Calculated properties

DFT-PBEsol gives Ni$_2$RhTi (P4/mmm, #123) an electronic density of states near the Fermi level (within about 0.4 eV) of 0.809 states/eV per atom, a spin polarisation in the vicinity of the Fermi level of -9.97 %, a Γ-point frequency of the computational cell's topmost phonon branch of 283.1 cm^-1 and a max. atomic spin moment m$_s$ of 0.150 μ_B. OFR2 predicts that Mg2TiPb (C2/m) has an electronic density of states near the Fermi level (within about 0.4 eV) of 0.660 states/eV per atom.